Computed values

Bi₂AlTlHf [P4̄m2], -0.8% biaxial strain in the (100) plane
functional: DFT (LDA)
DOS near EF (about ±0.2 eV): 0.692 states/eV per atom